{"compound": "scission of surface-bound CH3CH(CH3)NC(CH3)NC(CH)CH3 into surface-bound CH3CH(CH3)NCCH3 and CH3C(CH)N on the Al/Ni termination of NiAl(110)", "method": "harmonic transition-state theory on rev-vdW-DF2", "remark": "this method missed its lab check on barriers", "lg(k_fwd/s⁻¹) at 200 °C": 2.6, "lg(k_fwd/s⁻¹) at 300 °C": 4.4, "lg(k_fwd/s⁻¹) at 400 °C": 5.7, "log10 of the reverse rate constant in s⁻¹ at 300 °C, per site at unit coverages": 5.1}